{"formula": "RhIn5", "sg": "Pmma", "case": "neutral N interstitial, 24-atom cell, Rh-rich", "xc": "DFT (PBEsol)", "formation enthalpy [eV]": 1.15}
{"formula": "CdZnSnSe4", "sg": "I-4", "case": "neutral Sn vacancy, 35-atom cell, from the pure elements", "xc": "MS-B86bl", "remark": "doubtful: it includes the strain energy of another functional's geometry", "formation enthalpy [eV]": 3.49}
{"formula": "RbKAuP", "sg": "Ama2, orthorhombic", "case": "neutral Rb antisite on the Au site, 32-site supercell, all Δμ = 0 relative to the elemental phases", "xc": "r2SCAN meta-GGA", "formation enthalpy [eV]": 2.16}
{"formula": "Ba2SrMg", "sg": "P4mm", "case": "neutral Ba vacancy (12-fold site), 32-atom cell, from the pure elements", "xc": "PET-MAD-S 1.6 (machine-learned potential)", "formation enthalpy [eV]": 0.75}
{"formula": "In2GaPAs2", "sg": "P1, triclinic", "case": "neutral Ga vacancy, 36-site supercell, all Δμ = 0 relative to the elemental phases", "xc": "r2SCAN+D3(BJ)+SOC", "remark": "doubtful: it includes the strain energy of another functional's geometry", "formation enthalpy [eV]": 4.17}
{"formula": "CoSn8", "sg": "P31m", "case": "neutral Sn vacancy (next to 1 Co and 8 Sn), 27-atom cell, Co-rich", "xc": "vdW-DF", "remark": "doubtful: it includes the strain energy of another functional's geometry", "formation enthalpy [eV]": -0.18}
{"formula": "Cd5ZnSe3Te3", "sg": "P3m1", "case": "neutral Te vacancy (site 1 of 3), 36-atom cell, from the pure elements", "xc": "HSE06 hybrid DFT", "formation enthalpy [eV]": 2.62}
{"formula": "Sc6O5", "sg": "C2/m, monoclinic", "case": "neutral O vacancy (site 2 of 3), 33-site supercell, μ_O at the O-rich limit", "xc": "DFT (PBEsol)", "formation enthalpy [eV]": 6.20}
{"formula": "Sc2Bi2Sb2Te9", "case": "neutral Sb antisite on the Te site (site 8 of 9) in a sheet, 30-site supercell, all Δμ = 0 relative to the elemental phases", "xc": "DFT-LDA", "remark": "doubtful: it includes the strain energy of another functional's geometry", "formation enthalpy [eV]": 0.98}
{"formula": "Mg8ScPt6", "sg": "R-3, rhombohedral", "case": "neutral interstitial C, 30-site supercell, all Δμ = 0 relative to the elemental phases", "xc": "HSE06 hybrid DFT", "remark": "doubtful: it includes the strain energy of another functional's geometry", "formation enthalpy [eV]": 2.89}
{"formula": "NiIn2GeO6", "sg": "R3, rhombohedral", "case": "neutral Ge antisite on the Ni site, 40-site supercell, all Δμ = 0 relative to the elemental phases", "xc": "DFT (PBEsol)", "formation enthalpy [eV]": 0.13}
{"formula": "TiNbPdZn", "sg": "P4mm, tetragonal", "case": "neutral interstitial O, 32-site supercell, all Δμ = 0 relative to the elemental phases", "xc": "DFT (PBEsol)", "formation enthalpy [eV]": -4.56}
{"formula": "In3AlSb4", "sg": "C2, monoclinic", "case": "neutral Al antisite on the Sb site (next to 2 Al and 2 In), 48-site supercell, all Δμ = 0 relative to the elemental phases", "xc": "DFT-LDA", "remark": "doubtful: it includes the strain energy of another functional's geometry", "formation enthalpy [eV]": 1.92}
{"formula": "HgZn3S3Te", "sg": "R3m, rhombohedral", "case": "neutral S vacancy (site 3 of 3), 32-site supercell, all Δμ = 0 relative to the elemental phases", "xc": "DFT (PBEsol)", "remark": "doubtful", "formation enthalpy [eV]": 3.66}
{"formula": "AuNi5Se8", "sg": "F-43m, cubic", "case": "neutral Se vacancy (next to 4 Ni), 28-site supercell, all Δμ = 0 relative to the elemental phases", "xc": "PET-OMat-S (machine-learned potential)", "formation enthalpy [eV]": 1.65}
{"formula": "Fe2GaAl", "sg": "P4/mmm, tetragonal", "case": "neutral Al vacancy, 32-site supercell, all Δμ = 0 relative to the elemental phases", "xc": "HSE06 hybrid DFT", "remark": "doubtful: it includes the strain energy of another functional's geometry", "formation enthalpy [eV]": 0.33}
{"formula": "Sb4Se3Te3", "case": "neutral Sb vacancy (site 2 of 4) in a sheet, 20-site supercell, all Δμ = 0 relative to the elemental phases", "xc": "MACE-MPA-0 (machine-learned potential)", "formation enthalpy [eV]": 1.31}
{"formula": "In5Al3P3As5", "sg": "Pm", "case": "neutral As vacancy (site 4 of 5), 32-atom cell, from the pure elements", "xc": "HSE06 hybrid DFT", "remark": "doubtful: it includes the strain energy of another functional's geometry", "formation enthalpy [eV]": 3.86}
{"formula": "Zn7S5SeTe", "sg": "R3m, rhombohedral", "case": "neutral S vacancy (site 5 of 5), 42-site supercell, all Δμ = 0 relative to the elemental phases", "xc": "MACE-MPA-0 (machine-learned potential)", "formation enthalpy [eV]": 3.69}
{"formula": "Li5Tl2", "sg": "R-3m, rhombohedral", "case": "neutral Li vacancy (site 1 of 3), 28-site supercell, μ_Li at the Li-rich limit", "xc": "r2SCAN+D3(BJ)", "remark": "doubtful: it includes the strain energy of another functional's geometry", "formation enthalpy [eV]": 0.92}
{"formula": "TaPt3S4Se4", "sg": "P3m1", "case": "neutral Pt vacancy (site 1 of 3), 36-atom cell, from the pure elements", "xc": "r2SCAN+D3(BJ)", "formation enthalpy [eV]": 4.14}
{"formula": "ZrGe5N8", "sg": "I-4, tetragonal", "case": "neutral Ge vacancy (site 2 of 2), 28-site supercell, all Δμ = 0 relative to the elemental phases", "xc": "r2SCAN meta-GGA", "remark": "doubtful: the cell, or its vacuum, may be too small for this result", "formation enthalpy [eV]": 6.21}
{"formula": "Fr2HCl", "sg": "R-3m", "case": "neutral Fr interstitial, 28-atom cell, from the pure elements", "xc": "r2SCAN meta-GGA", "formation enthalpy [eV]": 2.31}
{"formula": "Hf8C3N3S2", "sg": "P-3m1, trigonal", "case": "neutral N vacancy (site 1 of 2), 48-site supercell, all Δμ = 0 relative to the elemental phases", "xc": "HSE06 hybrid DFT", "remark": "doubtful: it includes the strain energy of another functional's geometry", "formation enthalpy [eV]": 3.26}